DFT results

Q: What does AM05 give for Nb4CuIn (space group I422)?
A: The electronic density of states near the Fermi level (within about 0.4 eV) is 0.925 states/eV per atom.

Q: What does r2SCAN give for HfTi4VN6 (space group P3m1)?
A: The electronic density of states near the Fermi level (within about 0.4 eV) is 0.478 states/eV per atom.

Task: estimate the HSE06 result for Ti3C2V (space group P63/mmc).
Answer: electronic density of states near the Fermi level (within about 0.4 eV) 0.488 states/eV per atom, elastic stiffness coefficient c11 184.3 GPa, elastic stiffness coefficient c12 338.9 GPa, elastic stiffness coefficient c13 59.52 GPa, elastic stiffness coefficient c33 332.3 GPa and elastic stiffness coefficient c44 41.71 GPa

Task: estimate the r2SCAN result for Ba3SrGa4Si4 (space group P-6m2).
Answer: electronic density of states near the Fermi level (within about 0.4 eV) 0.400 states/eV per atom, largest normal-mode wavenumber at the simulation cell's Brillouin-zone center 355.3 1/cm and energy of mixing ΔE_mix (reference states: SrGaSi and BaGaSi, both in space group P-6m2) 7.585 meV/atom

Task: estimate the vdW-DF-cx result for Nb3Cu2 (space group I4/mmm).
Answer: electronic density of states near the Fermi level (within about 0.4 eV) 0.603 states/eV per atom

Q: What does rVV10 give for TiMo3S4Te4 (space group P3m1) (+1% uniaxial strain along [11-20], other dimensions held)?
A: The electronic density of states near the Fermi level (within about 0.4 eV) is 0.399 states/eV per atom, the strain energy per atom is 0.788 meV/atom and the uniaxial tensile stress (negative in compression) is 1.137 GPa.

Task: estimate the r2SCAN result for Hf2ZrRh6Ga3 (space group Immm).
Answer: electronic density of states near the Fermi level (within about 0.4 eV) 0.283 states/eV per atom, largest normal-mode wavenumber at the simulation cell's Brillouin-zone center 224.5 1/cm and energy of mixing ΔE_mix (reference states: HfRh2Ga and ZrRh2Ga, both in space group I4/mmm) -0.123 meV/atom

Q: What does HSE06 give for CuGeSb (space group P213)?
A: The electronic density of states near the Fermi level (within about 0.4 eV) is 0.408 states/eV per atom.

Q: What does r2SCAN give for CuAgGe4P6 (space group Cm)?
A: The electronic density of states near the Fermi level (within about 0.4 eV) is 0.105 states/eV per atom, the largest normal-mode wavenumber at the simulation cell's Brillouin-zone center is 407.1 1/cm and the energy of mixing ΔE_mix (reference states: CuGe2P3 and AgGe2P3, both in space group Imm2) is 8.946 meV/atom.

Q: What does SOGGA give for TiZr3SeTe7 (space group Pm)?
A: The electronic density of states near the Fermi level (within about 0.4 eV) is 0.404 states/eV per atom.

Q: What does PBEsol give for Nb8Cu3Ag (space group I4mm)?
A: The electronic density of states near the Fermi level (within about 0.4 eV) is 0.787 states/eV per atom, the G_VRH is 34.06 GPa, the Hill Young's modulus E_H is 96.06 GPa, the largest normal-mode wavenumber at the simulation cell's Brillouin-zone center is 249.8 1/cm, the energy of mixing ΔE_mix (reference states: Nb2Cu and Nb2Ag, both in space group P4/nmm) is 12.78 meV/atom and the isotropic Poisson ratio (VRH) is 0.410.

Task: estimate the HSE06 result for B2 AuMg (space group Pm-3m).
Answer: electronic density of states near the Fermi level (within about 0.4 eV) 0.231 states/eV per atom and largest normal-mode wavenumber at the simulation cell's Brillouin-zone center 251.6 1/cm

Q: What does HSEsol give for BaMgAl3 (space group F222)?
A: The electronic density of states near the Fermi level (within about 0.4 eV) is 0.297 states/eV per atom and the largest normal-mode wavenumber at the simulation cell's Brillouin-zone center is 337.1 1/cm.

Task: estimate the PBEsol result for Ga2Al3O8 (space group C2/m) ((010) in-plane biaxial strain of -1%).
Answer: electronic density of states near the Fermi level (within about 0.4 eV) 0.369 states/eV per atom, strain energy per atom 2.040 meV/atom and mean in-plane stress σ_∥ (positive = tensile) -3.512 GPa

Task: estimate the PBEsol result for YbPtSb (space group F-43m).
Answer: electronic density of states near the Fermi level (within about 0.4 eV) 5.560 states/eV per atom

Task: estimate the r2SCAN+D3(BJ) result for Ca2Pd2Ag (space group C2/m).
Answer: electronic density of states near the Fermi level (within about 0.4 eV) 0.314 states/eV per atom